DFT results

According to r2SCAN, R-Nb2O5 has a phonon free energy at 50 K of 71 meV per atom, a phonon free energy at 100 K of 69 meV per atom, a phonon free energy at 200 K of 61 meV per atom, a phonon free energy at 298 K of 45 meV per atom, a phonon free energy at 600 K of -39 meV per atom and a phonon free energy at 1000 K of -205 meV per atom.